Task: estimate the r²SCAN+rVV10 result for BaCrSe3 [C222_1].
Answer: formation energy -1.34 eV per atom